[r2SCAN] HfZr2InB (P4/mmm) (remark: metallic, and in good metals electrons carry most of the heat): Pugh ratio (K/G) = 1.40, vl = 5.44 km s⁻¹, shear sound velocity = 3.29 km s⁻¹, average elastic wave velocity vm = 3.64 km s⁻¹, Debye temperature (ΘD) = 400 K, minimum phonon thermal conductivity = 0.91 W/m·K
[r2SCAN] ScHf4NbSi4 (P4/m) (remark: metallic, and in good metals electrons carry most of the heat): Pugh ratio (K/G) = 1.46, vl = 5.60 km s⁻¹, shear sound velocity = 3.35 km s⁻¹, average elastic wave velocity vm = 3.71 km s⁻¹, Debye temperature (ΘD) = 423 K, minimum phonon thermal conductivity = 1.0 W/m·K
[r2SCAN] Y2Cu4InGa3 (P-4m2, no. 115) (remark: metallic, and in good metals electrons carry most of the heat): Pugh ratio (K/G) = 2.49, vl = 4.64 km s⁻¹, shear sound velocity = 2.37 km s⁻¹, average elastic wave velocity vm = 2.66 km s⁻¹, Debye temperature (ΘD) = 305 K, minimum phonon thermal conductivity = 0.77 W/m·K
[r2SCAN+U] CoCO3 (cobalt carbonate) (Cmcm, no. 63): Pugh ratio (K/G) = 2.73, vl = 6.63 km s⁻¹, shear sound velocity = 3.29 km s⁻¹, average elastic wave velocity vm = 3.69 km s⁻¹, Debye temperature (ΘD) = 514 K, minimum phonon thermal conductivity = 1.6 W/m·K
[r2SCAN] PdAuZn6 (P4/mmm, no. 123) (remark: metallic, and in good metals electrons carry most of the heat): Pugh ratio (K/G) = 3.31, vl = 4.17 km s⁻¹, shear sound velocity = 1.93 km s⁻¹, average elastic wave velocity vm = 2.18 km s⁻¹, Debye temperature (ΘD) = 267 K, minimum phonon thermal conductivity = 0.76 W/m·K
[r2SCAN] Ca5AuZn2 (I4/mcm) (remark: metallic, and in good metals electrons carry most of the heat): Pugh ratio (K/G) = 2.60, vl = 3.65 km s⁻¹, shear sound velocity = 1.84 km s⁻¹, average elastic wave velocity vm = 2.07 km s⁻¹, Debye temperature (ΘD) = 201 K, minimum phonon thermal conductivity = 0.44 W/m·K
[r2SCAN+rVV10] Gd2NBr3 (P-1, no. 2): Pugh ratio (K/G) = 2.50, vl = 3.05 km s⁻¹, shear sound velocity = 1.56 km s⁻¹, average elastic wave velocity vm = 1.75 km s⁻¹, Debye temperature (ΘD) = 175 K, minimum phonon thermal conductivity = 0.39 W/m·K
[r2SCAN+rVV10] delafossite KCeS2: Pugh ratio (K/G) = 1.61, vl = 4.66 km s⁻¹, shear sound velocity = 2.71 km s⁻¹, average elastic wave velocity vm = 3.01 km s⁻¹, Debye temperature (ΘD) = 295 K, minimum phonon thermal conductivity = 0.61 W/m·K
[r2SCAN] CaNiGeSi (Cmcm, no. 63) (remark: metallic, and in good metals electrons carry most of the heat): Pugh ratio (K/G) = 1.82, vl = 5.82 km s⁻¹, shear sound velocity = 3.28 km s⁻¹, average elastic wave velocity vm = 3.65 km s⁻¹, Debye temperature (ΘD) = 421 K, minimum phonon thermal conductivity = 1.0 W/m·K
[r2SCAN] CrMnAl24 (C2/m, no. 12) (remark: metallic, and in good metals electrons carry most of the heat): Pugh ratio (K/G) = 1.23, vl = 7.50 km s⁻¹, shear sound velocity = 4.68 km s⁻¹, average elastic wave velocity vm = 5.16 km s⁻¹, Debye temperature (ΘD) = 610 K, minimum phonon thermal conductivity = 1.5 W/m·K
[r2SCAN] GeSi (C2/m, no. 12): Pugh ratio (K/G) = 1.44, vl = 6.31 km s⁻¹, shear sound velocity = 3.79 km s⁻¹, average elastic wave velocity vm = 4.19 km s⁻¹, Debye temperature (ΘD) = 445 K, minimum phonon thermal conductivity = 0.99 W/m·K
[r2SCAN] zinc aluminate spinel (Fd-3m, no. 227): Pugh ratio (K/G) = 1.93, vl = 8.82 km s⁻¹, shear sound velocity = 4.88 km s⁻¹, average elastic wave velocity vm = 5.44 km s⁻¹, Debye temperature (ΘD) = 766 K, minimum phonon thermal conductivity = 2.3 W/m·K
[r2SCAN] CsIn3O5 (Pnma, no. 62): Pugh ratio (K/G) = 2.55, vl = 4.52 km s⁻¹, shear sound velocity = 2.30 km s⁻¹, average elastic wave velocity vm = 2.57 km s⁻¹, Debye temperature (ΘD) = 306 K, minimum phonon thermal conductivity = 0.81 W/m·K
[r2SCAN+rVV10] Y8SbAs3Te4 (R-3m) (remark: metallic, and in good metals electrons carry most of the heat): Pugh ratio (K/G) = 1.60, vl = 4.70 km s⁻¹, shear sound velocity = 2.74 km s⁻¹, average elastic wave velocity vm = 3.04 km s⁻¹, Debye temperature (ΘD) = 301 K, minimum phonon thermal conductivity = 0.62 W/m·K
[r2SCAN+rVV10] α-palladium chloride (Pnnm, no. 58): Pugh ratio (K/G) = 2.15, vl = 2.90 km s⁻¹, shear sound velocity = 1.55 km s⁻¹, average elastic wave velocity vm = 1.73 km s⁻¹, Debye temperature (ΘD) = 183 K, minimum phonon thermal conductivity = 0.42 W/m·K
[r2SCAN] Mg2Pd3Zn3 (Pmmm, no. 47) (remark: metallic, and in good metals electrons carry most of the heat): Pugh ratio (K/G) = 3.39, vl = 4.44 km s⁻¹, shear sound velocity = 2.04 km s⁻¹, average elastic wave velocity vm = 2.30 km s⁻¹, Debye temperature (ΘD) = 278 K, minimum phonon thermal conductivity = 0.78 W/m·K
[r2SCAN+rVV10] Mg2SeBr2 (R-3m, no. 166): Pugh ratio (K/G) = 1.66, vl = 3.61 km s⁻¹, shear sound velocity = 2.09 km s⁻¹, average elastic wave velocity vm = 2.32 km s⁻¹, Debye temperature (ΘD) = 239 K, minimum phonon thermal conductivity = 0.52 W/m·K
[r2SCAN] BaCaGe (Pnma, no. 62): Pugh ratio (K/G) = 1.64, vl = 3.76 km s⁻¹, shear sound velocity = 2.18 km s⁻¹, average elastic wave velocity vm = 2.42 km s⁻¹, Debye temperature (ΘD) = 224 K, minimum phonon thermal conductivity = 0.44 W/m·K
[r2SCAN] Y2MnGe3 (Pmm2, no. 25) (remark: metallic, and in good metals electrons carry most of the heat): Pugh ratio (K/G) = 1.86, vl = 4.78 km s⁻¹, shear sound velocity = 2.68 km s⁻¹, average elastic wave velocity vm = 2.98 km s⁻¹, Debye temperature (ΘD) = 322 K, minimum phonon thermal conductivity = 0.74 W/m·K
[r2SCAN] RbZn13 (Fm-3c) (remark: metallic, and in good metals electrons carry most of the heat): Pugh ratio (K/G) = 1.24, vl = 4.78 km s⁻¹, shear sound velocity = 2.98 km s⁻¹, average elastic wave velocity vm = 3.28 km s⁻¹, Debye temperature (ΘD) = 386 K, minimum phonon thermal conductivity = 0.93 W/m·K
[r2SCAN] CuNb3O8 (P21/c, no. 14): Pugh ratio (K/G) = 2.56, vl = 6.17 km s⁻¹, shear sound velocity = 3.13 km s⁻¹, average elastic wave velocity vm = 3.50 km s⁻¹, Debye temperature (ΘD) = 461 K, minimum phonon thermal conductivity = 1.4 W/m·K
[r2SCAN] LaFe2GeSi (I4mm) (remark: metallic, and in good metals electrons carry most of the heat): Pugh ratio (K/G) = 1.80, vl = 5.27 km s⁻¹, shear sound velocity = 2.98 km s⁻¹, average elastic wave velocity vm = 3.32 km s⁻¹, Debye temperature (ΘD) = 379 K, minimum phonon thermal conductivity = 0.92 W/m·K
[r2SCAN] Na3Mg(CO3)(PO4) (P21/m, no. 11): Pugh ratio (K/G) = 3.13, vl = 5.98 km s⁻¹, shear sound velocity = 2.83 km s⁻¹, average elastic wave velocity vm = 3.18 km s⁻¹, Debye temperature (ΘD) = 420 K, minimum phonon thermal conductivity = 1.3 W/m·K
[r2SCAN] MoPd3Pt4 (I4/mmm) (remark: metallic, and in good metals electrons carry most of the heat): Pugh ratio (K/G) = 2.77, vl = 4.64 km s⁻¹, shear sound velocity = 2.29 km s⁻¹, average elastic wave velocity vm = 2.57 km s⁻¹, Debye temperature (ΘD) = 310 K, minimum phonon thermal conductivity = 0.84 W/m·K